First-principles data

- Ni(iPr-dad)2 adsorbed on Ni/Si-terminated NiSi(111) precovered with 3.9 I per nm², 1.54 nm² cell, iPr-dad: 1,4-diisopropyl-1,4-diazabutadiene: rev-vdW-DF2 (remark: this method missed its lab check on clean surfaces; it binds differently on the clean surface) change in adsorption energy from the clean surface (positive if weaker) 0.66 eV
- Al(CH3CH(CH2)CH3)3 adsorbed on Al/Ni-terminated NiAl(110) precovered with 1.2 iPr-dad per nm², 1.64 nm² cell, iPr-dad: 1,4-diisopropyl-1,4-diazabutadiene: rev-vdW-DF2 (remark: this method missed its lab check on clean surfaces; an adsorbed state may be short-lived; it binds differently on the clean surface) change in adsorption energy from the clean surface (positive if weaker) 0.38 eV